Q: What does DD-RSH-CAM with spin-orbit coupling give for Al1 B2 O6 Y1 in C2/c?
A: The computed VBM–CBM gap is 9.70 eV.